{"formula": "Tm2Sc3S5", "sg": "R-3m", "xc": "PBE", "remark": "4f moments left out", "magnetic moment [Bohr magnetons per atom]": 0.00}
{"formula": "MgTi2H6", "sg": "No. 71", "xc": "r2SCAN", "magnetic moment [Bohr magnetons per atom]": 0.00}
{"formula": "NaC8", "sg": "No. 191", "xc": "r²SCAN+rVV10", "magnetic moment [Bohr magnetons per atom]": 0.00}
{"formula": "Lu2IrAl", "sg": "No. 225", "xc": "PBE", "magnetic moment [Bohr magnetons per atom]": 0.00}
{"formula": "V4SeS3", "sg": "No. 187", "xc": "r2SCAN", "magnetic moment [Bohr magnetons per atom]": 0.00}
{"formula": "K3Pt4Ge2", "sg": "P-62m", "xc": "r²SCAN+rVV10", "magnetic moment [Bohr magnetons per atom]": 0.00}
{"formula": "Er3Mo2B10", "sg": "No. 191", "xc": "PBE", "remark": "4f moments left out", "magnetic moment [Bohr magnetons per atom]": 0.00}
{"formula": "wurtzite MnO", "sg": "No. 186", "xc": "HSE06", "magnetic moment [Bohr magnetons per atom]": 0.00}
{"formula": "LiMg6GaO8", "sg": "No. 123", "xc": "HSE06", "magnetic moment [Bohr magnetons per atom]": 0.00}
{"formula": "Co7PN", "sg": "F-43m", "xc": "PBE", "magnetic moment [Bohr magnetons per atom]": 0.93}
{"formula": "Na2Mg2TeO6", "sg": "No. 20", "xc": "r2SCAN", "magnetic moment [Bohr magnetons per atom]": 0.00}
{"formula": "Cr2B3O8", "sg": "No. 24", "xc": "r²SCAN+U", "remark": "the magnetic order is undecided", "magnetic moment [Bohr magnetons per atom]": 0.00}
{"formula": "NaSiH2", "sg": "No. 164", "xc": "r2SCAN", "magnetic moment [Bohr magnetons per atom]": 0.00}
{"formula": "Rb2Te7", "sg": "R-3", "xc": "r²SCAN+rVV10", "magnetic moment [Bohr magnetons per atom]": 0.00}
{"formula": "Rb3SbS4", "sg": "No. 36", "xc": "PBE", "magnetic moment [Bohr magnetons per atom]": 0.00}
{"formula": "AlBO3", "sg": "C2/c", "xc": "PBEsol", "magnetic moment [Bohr magnetons per atom]": 0.00}